crystal; symmetry; case; method; V–O nearest-neighbour bond length for charge +4 [angstrom]; displacement of V from the lattice site in charge state +4 [angstrom]; V–O nearest-neighbour bond length for charge +3 [angstrom]; displacement of V from the lattice site in charge state +3 [angstrom]; V–O nearest-neighbour bond length for charge +2 [angstrom]; displacement of V from the lattice site in charge state +2 [angstrom]
ferroelectric LiNbO3; R3c; vanadium (V, which isn't a vacancy) on Nb's site; HSE; 1.64; 0.70; 1.66; 0.49; 1.66; 0.37